{"formula": "Mn2ZrWO8", "sg": "Cmmm", "case": "(010) surface, 10.5 Å film", "xc": "HISS", "remark": "not the ground state", "largest on-site spin moment [Bohr magnetons]": 3.559}
{"formula": "Ru4Ni", "sg": "Immm", "case": "(010) surface plane, film 5.5 angstroms in thickness", "xc": "DFT (r2SCAN)", "calculated VBM–CBM gap [eV]": 0.0}
{"formula": "Ta2V3Re6Si", "sg": "Amm2", "xc": "PET-MAD-S 1.6 (machine-learned potential)", "G_VRH [GPa]": 94.44, "isotropic Young's modulus in the Voigt–Reuss–Hill (VRH) scheme [GPa]": 248.8, "highest Γ-point phonon frequency of the simulation cell [cm⁻¹]": 287.3, "enthalpy of mixing ΔH_mix from the Cmmm end members V5Re6Si and Ta5Re6Si [meV atom⁻¹]": 36.31, "Hill-averaged Poisson ratio": 0.317, "longitudinal sound speed in the polycrystalline material [km/s]": 4.729}
{"formula": "Ti2SnS4Te2", "sg": "Cm", "xc": "vdW-DF3-opt1", "heat of formation [eV per atom]": -0.9}
{"formula": "Nb13Rh3", "sg": "Amm2", "case": "Ag substituting for Rh (next to 12 Nb and 2 Rh), 1 in 6", "xc": "PET-MAD-S 1.6 (machine-learned potential)", "substitution energy E_sub [eV]": 1.8}
{"formula": "Cd3Zn2Se4Te", "sg": "Imm2", "case": "neutral tellurium-on-cadmium antisite (next to 2 Se and 2 Te), 30-atom simulation cell", "xc": "mTASK", "remark": "doubtful: the moment doesn't fit the electron count, so bands are partly filled on this k-mesh", "net μ_spin per cell [Bohr magnetons]": 0.659, "largest on-site spin moment [Bohr magnetons]": 0.234}
{"formula": "K3H2GeNO3", "sg": "P-1", "case": "substitutional bismuth impurity at the germanium site, 1-in-4 replacement", "xc": "r²SCANh", "calculated width of the largest electronic gap close to E_F [eV]": 1.856, "calculated HOMO-LUMO gap [eV]": 1.704, "net μ_spin per cell [Bohr magnetons]": 1, "largest on-site spin moment [Bohr magnetons]": 0.255}
{"formula": "CaPt2ZnSi", "sg": "P4/nmm", "case": "neutral platinum-on-silicon antisite, 30-atom simulation cell", "xc": "DFT (r2SCAN)", "mean outward NN displacement Δr around the defect [Å]": 0.163, "max. displacement of host atoms [Å]": 0.565}
{"formula": "half-Heusler YbPdBi", "case": "neutral ytterbium-on-bismuth antisite, 24-atom simulation cell, with respect to the elemental phases", "xc": "SevenNet-l3i5 (machine-learned potential)", "E_form [eV]": 0.3}
{"formula": "RbKFe2Se4", "sg": "C2", "xc": "mTASK", "largest on-site spin moment [Bohr magnetons]": 3.725}
{"formula": "elpasolite Rb2NaTiF6", "case": "substitutional sulfur impurity at the fluorine site, 1-in-24 replacement", "xc": "DFT (r2SCAN)", "mean distance between the dopant and the closest atom [Å]": 2.179, "per-atom volume change ΔV/V_0 [%]": 4.307}
{"formula": "Nb2W2S5Se3", "sg": "Pm", "case": "substitutional tellurium impurity at the selenium site (site 1 of 3), 1-in-6 replacement", "xc": "PET-OMAD-S (machine-learned potential)", "remark": "doubtful: it includes the strain energy of another functional's geometry", "substitution energy E_sub [eV]": 0.8}
{"formula": "Y4Ir7Ge6", "sg": "Im-3m", "case": "neutral iridium-on-yttrium antisite, 34-atom simulation cell", "xc": "hybrid DFT (HSE06)", "average DOS within approximately ±0.4 eV of the Fermi level [states/eV per atom]": 0.332}
{"formula": "HfVSnS6", "sg": "Cm", "case": "two-dimensional crystal, 2-layer-thick film", "xc": "r²SCAN+D3(BJ)", "largest on-site spin moment [Bohr magnetons]": 1.114}
{"formula": "Hf3NiGe2", "sg": "Pnma", "case": "(100) surface, 15.9 Å film", "xc": "DFT-PBEsol", "workfunction [eV]": 4.3}
{"formula": "TiPtAu", "sg": "P4/nmm", "case": "(100) surface plane, film 10.1 angstroms in thickness", "xc": "hybrid DFT (HSE06)", "calculated VBM–CBM gap [eV]": 0.0}